Crystal, Space group, Theory, Result
Cu₂HgSiTe₂Se₂, C2, r2SCAN+rVV10, √⟨u²⟩ per Cartesian component for Cu at 298 K 0.137 Å; √⟨u²⟩ per Cartesian component for Hg at 298 K 0.154 Å; √⟨u²⟩ per Cartesian component for Si at 298 K 0.099 Å; √⟨u²⟩ per Cartesian component for Te at 298 K 0.108 Å; √⟨u²⟩ per Cartesian component for Se at 298 K 0.109 Å
CaFe₂Sb₂(PO₄)₆, R3̄, r2SCAN+U, √⟨u²⟩ per Cartesian component for Ca at 298 K 0.115 Å; √⟨u²⟩ per Cartesian component for Fe at 298 K 0.071 Å; √⟨u²⟩ per Cartesian component for Sb at 298 K 0.062 Å; √⟨u²⟩ per Cartesian component for P at 298 K 0.066 Å; √⟨u²⟩ per Cartesian component for O at 298 K 0.098 Å
Pm₂O₃, P3̄m1, r2SCAN, √⟨u²⟩ per Cartesian component for Pm at 298 K 0.071 Å; √⟨u²⟩ per Cartesian component for O at 298 K 0.089 Å
CaFe₄Al₈, I4/mmm, r2SCAN, √⟨u²⟩ per Cartesian component for Ca at 298 K 0.076 Å; √⟨u²⟩ per Cartesian component for Fe at 298 K 0.065 Å; √⟨u²⟩ per Cartesian component for Al at 298 K 0.077 Å
half-Heusler ErNiSb, F-43m, r2SCAN, √⟨u²⟩ per Cartesian component for Er at 298 K 0.069 Å; √⟨u²⟩ per Cartesian component for Ni at 298 K 0.080 Å; √⟨u²⟩ per Cartesian component for Sb at 298 K 0.068 Å
MgSbAsO₆, P3̄1c, r2SCAN, √⟨u²⟩ per Cartesian component for Mg at 298 K 0.079 Å; √⟨u²⟩ per Cartesian component for Sb at 298 K 0.058 Å; √⟨u²⟩ per Cartesian component for As at 298 K 0.056 Å; √⟨u²⟩ per Cartesian component for O at 298 K 0.070 Å
SrMg14FeO16, Pmmm, r2SCAN+U, √⟨u²⟩ per Cartesian component for Sr at 298 K 0.067 Å; √⟨u²⟩ per Cartesian component for Mg at 298 K 0.071 Å; √⟨u²⟩ per Cartesian component for Fe at 298 K 0.063 Å; √⟨u²⟩ per Cartesian component for O at 298 K 0.076 Å
LaCuZnP₂, P3m1, r2SCAN, √⟨u²⟩ per Cartesian component for La at 298 K 0.076 Å; √⟨u²⟩ per Cartesian component for Cu at 298 K 0.110 Å; √⟨u²⟩ per Cartesian component for Zn at 298 K 0.098 Å; √⟨u²⟩ per Cartesian component for P at 298 K 0.081 Å
Ca₇Mg₂N₆, C2/m, r2SCAN, √⟨u²⟩ per Cartesian component for Ca at 298 K 0.100 Å; √⟨u²⟩ per Cartesian component for Mg at 298 K 0.084 Å; √⟨u²⟩ per Cartesian component for N at 298 K 0.097 Å
Na₄P₃, Cmcm, r2SCAN, √⟨u²⟩ per Cartesian component for Na at 298 K 0.155 Å; √⟨u²⟩ per Cartesian component for P at 298 K 0.116 Å
Cs₂YbCl₄, I4/mmm, r2SCAN+rVV10, √⟨u²⟩ per Cartesian component for Cs at 298 K 0.173 Å; √⟨u²⟩ per Cartesian component for Yb at 298 K 0.118 Å; √⟨u²⟩ per Cartesian component for Cl at 298 K 0.181 Å
Y₂O(CN₂)₂, C2/c, r2SCAN, √⟨u²⟩ per Cartesian component for Y at 298 K 0.070 Å; √⟨u²⟩ per Cartesian component for C at 298 K 0.079 Å; √⟨u²⟩ per Cartesian component for O at 298 K 0.077 Å; √⟨u²⟩ per Cartesian component for N at 298 K 0.089 Å
EuSn, Cmcm, r2SCAN, √⟨u²⟩ per Cartesian component for Eu at 298 K 0.108 Å; √⟨u²⟩ per Cartesian component for Sn at 298 K 0.105 Å
rocksalt MnTe, -, r2SCAN+rVV10, √⟨u²⟩ per Cartesian component for Mn at 298 K 0.127 Å; √⟨u²⟩ per Cartesian component for Te at 298 K 0.103 Å
VOF, P2₁, r2SCAN+U, √⟨u²⟩ per Cartesian component for V at 298 K 0.063 Å; √⟨u²⟩ per Cartesian component for O at 298 K 0.077 Å; √⟨u²⟩ per Cartesian component for F at 298 K 0.088 Å
Cu₂ZnSnS₄, P4̄2c, r2SCAN, √⟨u²⟩ per Cartesian component for Cu at 298 K 0.124 Å; √⟨u²⟩ per Cartesian component for Zn at 298 K 0.107 Å; √⟨u²⟩ per Cartesian component for Sn at 298 K 0.091 Å; √⟨u²⟩ per Cartesian component for S at 298 K 0.094 Å